Formula	Space group	Theory	Calculated band gap [eV]
Ca6TiO8	Fm-3m	r2SCAN	4.0